Simulation summary

r2SCAN meta-GGA predicts that trigonal lanthanum titanium oxide La4Ti3O12 (P-3) has a net magnetic moment of 0.00 μB per atom.

r2SCAN meta-GGA gives hexagonal cerium silicide CeSi2 (P6/mmm) a net magnetic moment of 0.00 μB per atom.

HSE06 hybrid DFT gives orthorhombic neodymium tantalum oxide Nd3TaO7 (Cmcm) (remark: 4f moments left out) a net magnetic moment of 0.00 μB per atom.

r²SCAN+rVV10 predicts that Cd2TeI2 (I-4m2) has a net magnetic moment of 0.00 μB per atom.

HSE06 hybrid DFT gives tetragonal HfAgSbSe4 (P4_122) a net magnetic moment of 0.00 μB per atom.

r²SCAN+U gives Sr2CaCrO6 (P21/c) a net magnetic moment of 0.00 μB per atom.

r2SCAN meta-GGA gives ReB2-type MnB2 a net magnetic moment of 0.00 μB per atom. When MnB2 (P6/mmm) is measured, the saturation moment per atom is 0.19 μB (per Mn atom, corrected for Mn3B4 impurity).

r²SCAN+rVV10 predicts that LaIr4Sb12 (Im-3) has a net magnetic moment of 0.00 μB per atom.

r2SCAN meta-GGA predicts that La3SbN (Pm-3m) has a net magnetic moment of 0.00 μB per atom.

r2SCAN meta-GGA gives trigonal Ta14CsSi14N35 (P3) a net magnetic moment of 0.00 μB per atom.

r²SCAN+rVV10 gives rhombohedral barium lutetium telluride BaLu2Te4 (R-3m) a net magnetic moment of 0.00 μB per atom.

HSE06 hybrid DFT gives monoclinic bismuth phosphide BiP9 (P2_1) a net magnetic moment of 0.00 μB per atom.